DFT results

## β-trisilicon tetranitride (P6_3/m, #176), Zn_{i} center, neutral, 1e20 defects/cm³, 300 K, relaxation-time approximation
PBEsol (partly with r2SCAN force constants) + T-matrix and Boltzmann transport results
remark: the same calculation in r2SCAN missed its lab check; this method makes the pure crystal's conductivity far too high; rough, as an atom is too loosely held to be harmonic
phonon frequency (below which 50% of the heat is carried): 4.1 THz
phonon mean free path (below which 50% of the heat is carried): 160 nm

## transition state in the aqueous oxidation of the Si-Si bond of SiH3-SiH3 (a cluster model of silicon) by Cl2, 3 further explicit waters, etchant at 1 mol/L, one-step oxidation; at this point: Si-O forms, Si-Cl forms, Si-Si breaks, Cl-Cl breaks and 2 H transfers
ωB97M-V/SMD//B3LYP-D4 results
Si-Si Wiberg bond order (bond to the leaving group): 0.79
intrinsic atomic orbital charge on the central Si: 0.51 e
intrinsic atomic orbital charge on the leaving Si: 0.33 e
Si-O Wiberg bond order (forming bond): 0.11

## Ni₁ on bare wurtzite ZnO(10-10)
HSE06//r2SCAN+rVV10 results
remark: the same calculation in r2SCAN+rVV10 missed its lab check on barriers; the adatom is metastable, as it's lower once it enters or rearranges the surface
hopping diffusion barrier in the easiest direction: 0.221 eV
hopping diffusion barrier in the second easiest direction: 1.268 eV

## adsorbate-free Ru(0001), band of the C-C stretch of CH bonded to two C and Ru (mixed with the C-C stretch of CH bonded to two C; the lower in wavenumber of 2 such; one mode per cell) at the reacting site before the step C5H5* + H* → CpH (earlier: CpH dissociates at a bond to H), 1.0 nm² cell
rev-vdW-DF2 results
remark: such values missed their lab check in r2SCAN+rVV10
harmonic wavenumber: 989 cm-1